First-principles data

[DFT-PBE] C2AsPTe, two-dimensional structure (remark: doubtful: it includes the strain energy of another functional's geometry): mixing energy relative to isostructural C2As2Te and C2P2Te sheets = -12.05 meV/atom